First-principles data

HSE06 with spin-orbit coupling where it matters, averaged at 300 K, over all directions run on Si16BC14N (Pmm2), carriers: holes finished: mean hole mass in HSE06 = 0.63 mₑ